Calculated properties

Ba$_{2}$InGaO$_{5}$ [Imma], Mg replacing Ga (Mg$_\text{Ga}$) | r2SCAN with HSE06 band edges (remark: further charges may be stable) | zero-phonon line for electron capture in charge state 0 2.56 eV | reorganization energy for electron capture by the q = 0 defect 0.97 eV | mean phonon energy ħω for electron capture at q = 0 45 meV | HR factor S, lower limit (e⁻ capture, charge state 0) 21.6 | classical barrier for nonradiative electron capture in the 0 charge state 0.64 eV | emission maximum assuming radiative electron capture by a center of charge 0 1.59 eV